First-principles data

MACE-MPA-0 (machine-learned potential) predicts that Zr2Ti2PbP (I4mm) has a lowest optical phonon at the zone centre (negative if imaginary) of 89.71 cm⁻¹.